Calculated properties

compound  symmetry  case  method  remark  result
Cu2ZnSiTe3S  Cm, No. 8  temperature: 300, mass of: Te, mass: 79.0  Boltzmann equation in r²SCAN, with Te's mass set to 79  -  directionally averaged κ_L at 300 K from the r2SCAN phonon BTE with one element's mass altered 5.69 W/mK; phonon thermal conductivity κ_ph in the highest-κ direction at 300 K, from the Boltzmann equation with r2SCAN and a modified mass for one element 5.88 W/mK; r2SCAN BTE phonon thermal conductivity κ_ph in the direction of poorest heat conduction at 300 K, with one element assigned a different mass 5.44 W/mK; ratio of κ_ph along the most conductive direction to that along the least conductive at 300 K with one element assigned a different mass (Boltzmann transport, r²SCAN meta-GGA) 1.08; orientationally averaged lattice thermal conductivity κ_l at 300 K with monoisotopic elements and mass substitution on one species (Peierls–Boltzmann equation, r2SCAN) 5.75 W/mK; mean phonon Γ/ω at 300 K (r2SCAN BTE, atomic mass of one species altered) 2.02 %
Ag2MgSiTeS3  Cm, No. 8  temperature: 300, mass of: S, mass: 79.0  Boltzmann equation in r²SCAN, with S's mass set to 79  -  directionally averaged κ_L at 300 K from the r2SCAN phonon BTE with one element's mass altered 0.69 W/mK; phonon thermal conductivity κ_ph in the highest-κ direction at 300 K, from the Boltzmann equation with r2SCAN and a modified mass for one element 0.83 W/mK; r2SCAN BTE phonon thermal conductivity κ_ph in the direction of poorest heat conduction at 300 K, with one element assigned a different mass 0.58 W/mK; ratio of κ_ph along the most conductive direction to that along the least conductive at 300 K with one element assigned a different mass (Boltzmann transport, r²SCAN meta-GGA) 1.44; orientationally averaged lattice thermal conductivity κ_l at 300 K with monoisotopic elements and mass substitution on one species (Peierls–Boltzmann equation, r2SCAN) 0.71 W/mK; mean phonon Γ/ω at 300 K (r2SCAN BTE, atomic mass of one species altered) 6.14 %
SrNb2O4  Pbcm, No. 57  temperature: 300, mass of: Sr, mass: 26.0  Boltzmann equation in r²SCAN, with Sr's mass set to 26  -  directionally averaged κ_L at 300 K from the r2SCAN phonon BTE with one element's mass altered 29.66 W/mK; phonon thermal conductivity κ_ph in the highest-κ direction at 300 K, from the Boltzmann equation with r2SCAN and a modified mass for one element 39.78 W/mK; r2SCAN BTE phonon thermal conductivity κ_ph in the direction of poorest heat conduction at 300 K, with one element assigned a different mass 11.13 W/mK; ratio of κ_ph along the most conductive direction to that along the least conductive at 300 K with one element assigned a different mass (Boltzmann transport, r²SCAN meta-GGA) 3.57; orientationally averaged lattice thermal conductivity κ_l at 300 K with monoisotopic elements and mass substitution on one species (Peierls–Boltzmann equation, r2SCAN) 29.84 W/mK; mean phonon Γ/ω at 300 K (r2SCAN BTE, atomic mass of one species altered) 0.51 %
Zn2GeSiN4  P21, No. 4  temperature: 300, mass of: Si, mass: 72.6  Boltzmann equation in r²SCAN, with Si's mass set to 72.6  -  directionally averaged κ_L at 300 K from the r2SCAN phonon BTE with one element's mass altered 56.56 W/mK; phonon thermal conductivity κ_ph in the highest-κ direction at 300 K, from the Boltzmann equation with r2SCAN and a modified mass for one element 61.62 W/mK; r2SCAN BTE phonon thermal conductivity κ_ph in the direction of poorest heat conduction at 300 K, with one element assigned a different mass 53.88 W/mK; ratio of κ_ph along the most conductive direction to that along the least conductive at 300 K with one element assigned a different mass (Boltzmann transport, r²SCAN meta-GGA) 1.14; orientationally averaged lattice thermal conductivity κ_l at 300 K with monoisotopic elements and mass substitution on one species (Peierls–Boltzmann equation, r2SCAN) 59.75 W/mK; mean phonon Γ/ω at 300 K (r2SCAN BTE, atomic mass of one species altered) 0.75 %
o-zirconium(IV) nitride  -  temperature: 300, mass of: Zr, mass: 149.4  Boltzmann equation in r²SCAN, with Zr's mass set to 149.4  -  directionally averaged κ_L at 300 K from the r2SCAN phonon BTE with one element's mass altered 4.88 W/mK; phonon thermal conductivity κ_ph in the highest-κ direction at 300 K, from the Boltzmann equation with r2SCAN and a modified mass for one element 7.86 W/mK; r2SCAN BTE phonon thermal conductivity κ_ph in the direction of poorest heat conduction at 300 K, with one element assigned a different mass 2.86 W/mK; ratio of κ_ph along the most conductive direction to that along the least conductive at 300 K with one element assigned a different mass (Boltzmann transport, r²SCAN meta-GGA) 2.75; orientationally averaged lattice thermal conductivity κ_l at 300 K with monoisotopic elements and mass substitution on one species (Peierls–Boltzmann equation, r2SCAN) 4.99 W/mK; mean phonon Γ/ω at 300 K (r2SCAN BTE, atomic mass of one species altered) 2.10 %
Li2ZnSiTe4  I-42m, No. 121  temperature: 300, mass of: Li, mass: 107.9  Boltzmann equation in r²SCAN, with Li's mass set to 107.9  -  directionally averaged κ_L at 300 K from the r2SCAN phonon BTE with one element's mass altered 2.62 W/mK; phonon thermal conductivity κ_ph in the highest-κ direction at 300 K, from the Boltzmann equation with r2SCAN and a modified mass for one element 3.13 W/mK; r2SCAN BTE phonon thermal conductivity κ_ph in the direction of poorest heat conduction at 300 K, with one element assigned a different mass 1.61 W/mK; ratio of κ_ph along the most conductive direction to that along the least conductive at 300 K with one element assigned a different mass (Boltzmann transport, r²SCAN meta-GGA) 1.94; orientationally averaged lattice thermal conductivity κ_l at 300 K with monoisotopic elements and mass substitution on one species (Peierls–Boltzmann equation, r2SCAN) 2.72 W/mK; mean phonon Γ/ω at 300 K (r2SCAN BTE, atomic mass of one species altered) 1.67 %
Mg2ScSbO6  R3, No. 146  temperature: 300, mass of: Sb, mass: 45.0  Boltzmann equation in r²SCAN, with Sb's mass set to 45  -  directionally averaged κ_L at 300 K from the r2SCAN phonon BTE with one element's mass altered 13.14 W/mK; phonon thermal conductivity κ_ph in the highest-κ direction at 300 K, from the Boltzmann equation with r2SCAN and a modified mass for one element 13.23 W/mK; r2SCAN BTE phonon thermal conductivity κ_ph in the direction of poorest heat conduction at 300 K, with one element assigned a different mass 12.96 W/mK; ratio of κ_ph along the most conductive direction to that along the least conductive at 300 K with one element assigned a different mass (Boltzmann transport, r²SCAN meta-GGA) 1.02; orientationally averaged lattice thermal conductivity κ_l at 300 K with monoisotopic elements and mass substitution on one species (Peierls–Boltzmann equation, r2SCAN) 13.26 W/mK; mean phonon Γ/ω at 300 K (r2SCAN BTE, atomic mass of one species altered) 1.05 %
Al2SiO5  Pnnm  temperature: 300, mass of: Al, mass: 69.7  Boltzmann equation in r²SCAN, with Al's mass set to 69.7  -  directionally averaged κ_L at 300 K from the r2SCAN phonon BTE with one element's mass altered 10.47 W/mK; phonon thermal conductivity κ_ph in the highest-κ direction at 300 K, from the Boltzmann equation with r2SCAN and a modified mass for one element 12.53 W/mK; r2SCAN BTE phonon thermal conductivity κ_ph in the direction of poorest heat conduction at 300 K, with one element assigned a different mass 7.51 W/mK; ratio of κ_ph along the most conductive direction to that along the least conductive at 300 K with one element assigned a different mass (Boltzmann transport, r²SCAN meta-GGA) 1.67; orientationally averaged lattice thermal conductivity κ_l at 300 K with monoisotopic elements and mass substitution on one species (Peierls–Boltzmann equation, r2SCAN) 10.50 W/mK; mean phonon Γ/ω at 300 K (r2SCAN BTE, atomic mass of one species altered) 1.93 %
BiScS3  P21/m  temperature: 300, mass of: Bi, mass: 121.8  Boltzmann equation in r²SCAN+D4, with Bi's mass set to 121.8  -  directionally averaged κ_L at 300 K from the r2SCAN phonon BTE with one element's mass altered 4.95 W/mK; phonon thermal conductivity κ_ph in the highest-κ direction at 300 K, from the Boltzmann equation with r2SCAN and a modified mass for one element 7.29 W/mK; r2SCAN BTE phonon thermal conductivity κ_ph in the direction of poorest heat conduction at 300 K, with one element assigned a different mass 1.36 W/mK; ratio of κ_ph along the most conductive direction to that along the least conductive at 300 K with one element assigned a different mass (Boltzmann transport, r²SCAN meta-GGA) 5.35; orientationally averaged lattice thermal conductivity κ_l at 300 K with monoisotopic elements and mass substitution on one species (Peierls–Boltzmann equation, r2SCAN) 4.96 W/mK; mean phonon Γ/ω at 300 K (r2SCAN BTE, atomic mass of one species altered) 1.75 %
Sr5Ag2O8  I4/mmm, No. 139  temperature: 300, mass of: Ag, mass: 300.0  Boltzmann equation in r²SCAN, with Ag's mass set to 300  -  directionally averaged κ_L at 300 K from the r2SCAN phonon BTE with one element's mass altered 4.92 W/mK; phonon thermal conductivity κ_ph in the highest-κ direction at 300 K, from the Boltzmann equation with r2SCAN and a modified mass for one element 5.13 W/mK; r2SCAN BTE phonon thermal conductivity κ_ph in the direction of poorest heat conduction at 300 K, with one element assigned a different mass 4.82 W/mK; ratio of κ_ph along the most conductive direction to that along the least conductive at 300 K with one element assigned a different mass (Boltzmann transport, r²SCAN meta-GGA) 1.07; orientationally averaged lattice thermal conductivity κ_l at 300 K with monoisotopic elements and mass substitution on one species (Peierls–Boltzmann equation, r2SCAN) 4.94 W/mK; mean phonon Γ/ω at 300 K (r2SCAN BTE, atomic mass of one species altered) 2.66 %
sulvanite-type Cu3TaS4  P-43m  temperature: 300, mass of: Cu, mass: 225.8  Boltzmann equation in r²SCAN, with Cu's mass set to 225.8  -  directionally averaged κ_L at 300 K from the r2SCAN phonon BTE with one element's mass altered 2.85 W/mK; phonon thermal conductivity κ_ph in the highest-κ direction at 300 K, from the Boltzmann equation with r2SCAN and a modified mass for one element 2.85 W/mK; r2SCAN BTE phonon thermal conductivity κ_ph in the direction of poorest heat conduction at 300 K, with one element assigned a different mass 2.85 W/mK; ratio of κ_ph along the most conductive direction to that along the least conductive at 300 K with one element assigned a different mass (Boltzmann transport, r²SCAN meta-GGA) 1.00; orientationally averaged lattice thermal conductivity κ_l at 300 K with monoisotopic elements and mass substitution on one species (Peierls–Boltzmann equation, r2SCAN) 2.87 W/mK; mean phonon Γ/ω at 300 K (r2SCAN BTE, atomic mass of one species altered) 4.36 %
Cu2HgGeTe2Se2  C2, No. 5  temperature: 300, mass of: Ge, mass: 28.1  Boltzmann equation in r²SCAN+rVV10, with Ge's mass set to 28.1  without scattering by electrons  directionally averaged κ_L at 300 K from the r2SCAN phonon BTE with one element's mass altered 1.80 W/mK; phonon thermal conductivity κ_ph in the highest-κ direction at 300 K, from the Boltzmann equation with r2SCAN and a modified mass for one element 1.97 W/mK; r2SCAN BTE phonon thermal conductivity κ_ph in the direction of poorest heat conduction at 300 K, with one element assigned a different mass 1.49 W/mK; ratio of κ_ph along the most conductive direction to that along the least conductive at 300 K with one element assigned a different mass (Boltzmann transport, r²SCAN meta-GGA) 1.32; orientationally averaged lattice thermal conductivity κ_l at 300 K with monoisotopic elements and mass substitution on one species (Peierls–Boltzmann equation, r2SCAN) 1.81 W/mK; BTE-calculated LTC along the a axis at 300 K using r2SCAN with one element assigned a different mass 1.68 W/mK